DFT results

We ran r2SCAN meta-GGA on AsSi3Ti2 [I-4m2, no. 119] and found that its shear modulus is 97 GPa and its Young's modulus is 234 GPa.

When a (10-17) slab of Re3WZr2 [R-3m, no. 166] is calculated with r2SCAN meta-GGA, the electron work function is 3.78 eV.

When LiP3SnTh [P-3m1, no. 164] is calculated with HSE06 hybrid DFT, the calculated energy band gap is 0.89 eV.

We ran r2SCAN meta-GGA on Al2GeMgP4 [I-42m, no. 121] and found that its enthalpy of formation is -0.57 eV atom⁻¹.

When As7In8PS32 [P-4, no. 81] is calculated with r2SCAN+rVV10, the shear modulus is 12 GPa and the Young's modulus is 32 GPa.

We ran r2SCAN meta-GGA on Nb4NiTl2W2 [I4/mmm, no. 139] and found that its maximum on-site magnetic moment is 0.50 μ_B, its volume magnetization μ0M is 0.00 T, its absolute value of the spin polarization at EF is 0.00 % and its E(lowest non-FM order) − E(FM) is -25 meV per magnetic atom.

We ran r2SCAN meta-GGA on a (100) slab of Ag15N32P15Sn2 [I-4, no. 82] and found that its electron work function is 5.41 eV.

We ran a learned potential (on structures that it relaxed and DFT didn't) on MgCd2ZnO4 [Imma] (ion: O, by: vacancy, directions: 3) and found that its O vacancy migration barrier for 3D diffusion (machine-learning potential) is 1.67 eV.